crystal & case & theory & remark & result \\
\hline
dissociation of adsorbed SiF3 into adsorbed SiF2 and an adsorbed F atom on Ni-terminated δ-Ni2Si(100) (axes b < a < c) & - & harmonic transition-state theory on RPBE//rev-vdW-DF2 & - & base-10 logarithm of the forward reaction rate constant in s⁻¹ at 200 °C 2.6; base-10 logarithm of the forward reaction rate constant in s⁻¹ at 300 °C 4.4; base-10 logarithm of the forward reaction rate constant in s⁻¹ at 400 °C 5.7; 300 °C reverse rate constant per site at unit coverages, log10(k/s⁻¹) 9.3 \\
dissociation of adsorbed C2H5 into adsorbed CH3 and CH2 on the Si-terminated TaSi2(10-12) surface & - & harmonic transition-state theory on rev-vdW-DF2 & this method missed its lab check on barriers & base-10 logarithm of the forward reaction rate constant in s⁻¹ at 200 °C -5.7; base-10 logarithm of the forward reaction rate constant in s⁻¹ at 300 °C -2.4; base-10 logarithm of the forward reaction rate constant in s⁻¹ at 400 °C 0.0 \\
the reaction WO2Cl2* + SiCl3* → WO2Cl* + SiCl4* on Si-terminated tetragonal WSi2(112) & - & harmonic transition-state theory on r²SCAN+rVV10//rev-vdW-DF2 & the same calculation in rev-vdW-DF2 missed its lab check on barriers; a lower path, on which other bonds change too, may exist; a much lower path may exist; further bonds break past the saddle & lg(kf/s⁻¹) at 200 °C, site-normalised, unit coverages -4.8; lg(kf/s⁻¹) at 300 °C, site-normalised, unit coverages -1.6; lg(kf/s⁻¹) at 400 °C, site-normalised, unit coverages 0.7; 300 °C reverse rate constant per site at unit coverages, log10(k/s⁻¹) 3.4 \\
bond scission of adsorbed CH2C(CH)O that gives CH2C(C)O* and H* on platinum (111) & - & harmonic transition-state theory on RPBE//rev-vdW-DF2 & - & base-10 logarithm of the forward reaction rate constant in s⁻¹ at 200 °C 8.2; base-10 logarithm of the forward reaction rate constant in s⁻¹ at 300 °C 9.1; base-10 logarithm of the forward reaction rate constant in s⁻¹ at 400 °C 9.7; 300 °C reverse rate constant per site at unit coverages, log10(k/s⁻¹) 7.9 \\
adsorbed Ti(CH3)2 + adsorbed H → adsorbed Ti(CH3) + adsorbed CH4 on Si-terminated C54-TiSi2(111) & - & harmonic transition-state theory on optB88-vdW//rev-vdW-DF2 & the same calculation in rev-vdW-DF2 missed its lab check on barriers; a lower path, on which other bonds change too, may exist & lg(kf/s⁻¹) at 200 °C, site-normalised, unit coverages 4.3; lg(kf/s⁻¹) at 300 °C, site-normalised, unit coverages 5.9; lg(kf/s⁻¹) at 400 °C, site-normalised, unit coverages 7.1; 300 °C reverse rate constant per site at unit coverages, log10(k/s⁻¹) -1.5 \\
SiCl3I(ads) → SiCl2I(ads) + Cl(ads) on Si-terminated IrSi(011) (axes b < a < c) & - & harmonic transition-state theory on rev-vdW-DF2 & this method missed its lab check on barriers; further bonds break past the saddle & base-10 logarithm of the forward reaction rate constant in s⁻¹ at 200 °C 6.3; base-10 logarithm of the forward reaction rate constant in s⁻¹ at 300 °C 7.4; base-10 logarithm of the forward reaction rate constant in s⁻¹ at 400 °C 8.1; 300 °C reverse rate constant per site at unit coverages, log10(k/s⁻¹) -7.9; log10 of the reaction probability per gas-surface collision at 300 °C -4.1 \\
dissociation of adsorbed SiH4 into adsorbed SiH3 and H on Si-precovered Rh(111) (9.9 Si atoms per nm²) & 1.01 nm² of surface per periodic cell & harmonic transition-state theory on rev-vdW-DF2 & this method missed its lab check on clean surfaces' barriers & base-10 logarithm of the forward reaction rate constant in s⁻¹ at 200 °C 8.7; base-10 logarithm of the forward reaction rate constant in s⁻¹ at 300 °C 9.2; base-10 logarithm of the forward reaction rate constant in s⁻¹ at 400 °C 9.5; 300 °C reverse rate constant per site at unit coverages, log10(k/s⁻¹) 1.6; log10 of the reaction probability per gas-surface collision at 300 °C -2.6 \\
dissociation of adsorbed CH2CH into adsorbed CH2 and CH on the Al-terminated Al3Ta(110) surface & - & harmonic transition-state theory on RPBE//rev-vdW-DF2 & - & base-10 logarithm of the forward reaction rate constant in s⁻¹ at 200 °C -2.6; base-10 logarithm of the forward reaction rate constant in s⁻¹ at 300 °C 0.0; base-10 logarithm of the forward reaction rate constant in s⁻¹ at 400 °C 1.9; 300 °C reverse rate constant per site at unit coverages, log10(k/s⁻¹) 1.9 \\
reaction Al(hfac)(CH3)2* → Al(hfac)(CH3)* + CH3* on Al-terminated θ-CuAl2(001) & hfac: hexafluoroacetylacetonate & harmonic transition-state theory on RPBE//rev-vdW-DF2 & the barrier may be too low, as DFT didn't follow the whole path & base-10 logarithm of the forward reaction rate constant in s⁻¹ at 200 °C 5.5; base-10 logarithm of the forward reaction rate constant in s⁻¹ at 300 °C 6.8; base-10 logarithm of the forward reaction rate constant in s⁻¹ at 400 °C 7.6; 300 °C reverse rate constant per site at unit coverages, log10(k/s⁻¹) 2.3; log10 of the reaction probability per gas-surface collision at 300 °C -8.4 \\
*AlFI → *AlF + *I on Al3Ti(110) (Al-terminated) & - & harmonic transition-state theory on optB88-vdW//rev-vdW-DF2 & the same calculation in rev-vdW-DF2 missed its lab check on barriers & base-10 logarithm of the forward reaction rate constant in s⁻¹ at 200 °C 10.4; base-10 logarithm of the forward reaction rate constant in s⁻¹ at 300 °C 10.8; base-10 logarithm of the forward reaction rate constant in s⁻¹ at 400 °C 11.2; 300 °C reverse rate constant per site at unit coverages, log10(k/s⁻¹) 12.6 \\
reaction Co(acac)* + O* → Co* + CH3C(O)2CHC(CH3)O* on Co(0001) & acac: acetylacetonate & harmonic transition-state theory on rev-vdW-DF2 & this method missed its lab check on barriers; only an estimate, as no saddle converged & lg(kf/s⁻¹) at 200 °C, site-normalised, unit coverages -2.4; lg(kf/s⁻¹) at 300 °C, site-normalised, unit coverages 0.2; lg(kf/s⁻¹) at 400 °C, site-normalised, unit coverages 2.0; 300 °C reverse rate constant per site at unit coverages, log10(k/s⁻¹) 9.4 \\
surface reaction SiI3OH_ads → SiI3_ads + OH_ads on tetragonal MoSi2(112), Si termination & - & harmonic transition-state theory on RPBE//rev-vdW-DF2 & only an estimate, as no saddle converged; further bonds break past the saddle; the reactant is unbound in this method, so this means little & base-10 logarithm of the forward reaction rate constant in s⁻¹ at 200 °C 11.5; base-10 logarithm of the forward reaction rate constant in s⁻¹ at 300 °C 11.8; base-10 logarithm of the forward reaction rate constant in s⁻¹ at 400 °C 12.0 \\
SiICH3(ads) → CH3(ads) + SiI(ads) on PtSi(011) with Si termination, axes b < a < c & - & harmonic transition-state theory on r²SCAN+rVV10//rev-vdW-DF2 & the same calculation in rev-vdW-DF2 missed its lab check on barriers & base-10 logarithm of the forward reaction rate constant in s⁻¹ at 200 °C 0.5; base-10 logarithm of the forward reaction rate constant in s⁻¹ at 300 °C 2.6; base-10 logarithm of the forward reaction rate constant in s⁻¹ at 400 °C 4.1; 300 °C reverse rate constant per site at unit coverages, log10(k/s⁻¹) -1.5 \\
surface reaction CHCHCHCH(C)O(ads) + O(ads) → CHCCHCH(C)O(ads) + OH(ads) on Mo(111) & - & harmonic transition-state theory on RPBE//rev-vdW-DF2 & - & lg(kf/s⁻¹) at 200 °C, site-normalised, unit coverages -3.1; lg(kf/s⁻¹) at 300 °C, site-normalised, unit coverages -0.3; lg(kf/s⁻¹) at 400 °C, site-normalised, unit coverages 1.7; 300 °C reverse rate constant per site at unit coverages, log10(k/s⁻¹) 3.2 \\
*SiCl3N(CH3)2 → *SiCl2N(CH3)2 + *Cl on NiSi2(111) (Si-terminated) & - & harmonic transition-state theory on optB88-vdW//rev-vdW-DF2 & the same calculation in rev-vdW-DF2 missed its lab check on barriers & base-10 logarithm of the forward reaction rate constant in s⁻¹ at 200 °C 2.4; base-10 logarithm of the forward reaction rate constant in s⁻¹ at 300 °C 3.9; base-10 logarithm of the forward reaction rate constant in s⁻¹ at 400 °C 5.0; 300 °C reverse rate constant per site at unit coverages, log10(k/s⁻¹) -3.6; log10 of the reaction probability per gas-surface collision at 300 °C -7.4 \\
reaction Ru(CH3C(CH)CHC(CH2)CH3)(dmpd)* → Ru(dmpd)* + CH3C(CH)CHC(CH2)CH3* on Ru(0001) & dmpd: 2,4-dimethylpentadienyl & harmonic transition-state theory on rev-vdW-DF2 & this method missed its lab check on barriers & base-10 logarithm of the forward reaction rate constant in s⁻¹ at 200 °C 8.1; base-10 logarithm of the forward reaction rate constant in s⁻¹ at 300 °C 9.1; base-10 logarithm of the forward reaction rate constant in s⁻¹ at 400 °C 9.9; 300 °C reverse rate constant per site at unit coverages, log10(k/s⁻¹) 5.1 \\
reaction Zn(dmap)* → Zn* + dmap* on Ni(111) & dmap: 1-dimethylamino-2-propoxide & harmonic transition-state theory on rev-vdW-DF2 & this method missed its lab check on barriers & base-10 logarithm of the forward reaction rate constant in s⁻¹ at 200 °C 6.6; base-10 logarithm of the forward reaction rate constant in s⁻¹ at 300 °C 7.7; base-10 logarithm of the forward reaction rate constant in s⁻¹ at 400 °C 8.5; 300 °C reverse rate constant per site at unit coverages, log10(k/s⁻¹) 7.0 \\
*Al(N(CH3)2)3Cl → *Al(N(CH3)2)3 + *Cl on Al3Sc(111) (Al/Sc termination) & - & harmonic transition-state theory on rev-vdW-DF2 & this method missed its lab check on barriers & base-10 logarithm of the forward reaction rate constant in s⁻¹ at 200 °C 7.9; base-10 logarithm of the forward reaction rate constant in s⁻¹ at 300 °C 9.1; base-10 logarithm of the forward reaction rate constant in s⁻¹ at 400 °C 9.9; 300 °C reverse rate constant per site at unit coverages, log10(k/s⁻¹) 5.8 \\
transfer of one hydrogen atom from adsorbed CH2CCH to the Mo/N-terminated β-Mo2N(001) surface to leave adsorbed CH2CC & - & harmonic transition-state theory on rev-vdW-DF2 & this method missed its lab check on barriers; the program warned about an electronic state & base-10 logarithm of the forward reaction rate constant in s⁻¹ at 200 °C 11.1; base-10 logarithm of the forward reaction rate constant in s⁻¹ at 300 °C 11.4; base-10 logarithm of the forward reaction rate constant in s⁻¹ at 400 °C 11.7; 300 °C reverse rate constant per site at unit coverages, log10(k/s⁻¹) 8.5 \\
reaction Co(EtCp)* → Co(cyclo[C(CHCH3)CHCHCHCH])* + H* on Al/Co-terminated CoAl(110) & - & harmonic transition-state theory on optB88-vdW//rev-vdW-DF2 & the same calculation in rev-vdW-DF2 missed its lab check on barriers; the program warned about an electronic state & base-10 logarithm of the forward reaction rate constant in s⁻¹ at 200 °C 6.8; base-10 logarithm of the forward reaction rate constant in s⁻¹ at 300 °C 7.8; base-10 logarithm of the forward reaction rate constant in s⁻¹ at 400 °C 8.6; 300 °C reverse rate constant per site at unit coverages, log10(k/s⁻¹) 7.2 \\
reaction O2* → 2 O* on Ir(111) precovered with 1.2 (MeCp) per nm² & 1.61 nm² of surface per periodic cell & harmonic transition-state theory on optB88-vdW//rev-vdW-DF2 & the same calculation in rev-vdW-DF2 missed its lab check on clean surfaces' barriers & base-10 logarithm of the forward reaction rate constant in s⁻¹ at 200 °C 12.5; base-10 logarithm of the forward reaction rate constant in s⁻¹ at 300 °C 12.6; base-10 logarithm of the forward reaction rate constant in s⁻¹ at 400 °C 12.7; 300 °C reverse rate constant per site at unit coverages, log10(k/s⁻¹) -6.7 \\
the reaction (Cp)* → CHCHCHCHCH* on Co/Si-terminated CoSi(100) & - & harmonic transition-state theory on r²SCAN+rVV10//rev-vdW-DF2 & the same calculation in rev-vdW-DF2 missed its lab check on barriers; the barrier may be too low, as DFT didn't follow the whole path; the slab's lower magnetic state isn't used & base-10 logarithm of the forward reaction rate constant in s⁻¹ at 200 °C 2.1; base-10 logarithm of the forward reaction rate constant in s⁻¹ at 300 °C 4.0; base-10 logarithm of the forward reaction rate constant in s⁻¹ at 400 °C 5.4; log₁₀ of the backward rate constant kb (s⁻¹) at 300 °C 5.2 \\
reaction Ti(N(CH3)2)2(NH3)(Cp)* → Ti(N(CH3)2)2(Cp)* + NH3* on N/Ti-terminated TiN(100) & - & harmonic transition-state theory on RPBE//rev-vdW-DF2 & - & base-10 logarithm of the forward reaction rate constant in s⁻¹ at 200 °C 7.6; base-10 logarithm of the forward reaction rate constant in s⁻¹ at 300 °C 8.2; base-10 logarithm of the forward reaction rate constant in s⁻¹ at 400 °C 8.7; 300 °C reverse rate constant per site at unit coverages, log10(k/s⁻¹) 0.7 \\
reaction Co(tmeda)Cl2* + SiI3* → Co(tmeda)Cl* + SiClI3* on Si-terminated CoSi2(111) & tmeda: tetramethylethylenediamine & harmonic transition-state theory on optB88-vdW//rev-vdW-DF2 & the same calculation in rev-vdW-DF2 missed its lab check on barriers; close to its periodic image, so may depend on the cell's size; the path may rise further; the barrier may be far too high, as the path may not begin at the reactant's lowest pose; only an estimate, as no saddle converged & lg(kf/s⁻¹) at 200 °C, site-normalised, unit coverages -3.3; lg(kf/s⁻¹) at 300 °C, site-normalised, unit coverages -0.7; lg(kf/s⁻¹) at 400 °C, site-normalised, unit coverages 1.0; 300 °C reverse rate constant per site at unit coverages, log10(k/s⁻¹) 2.4 \\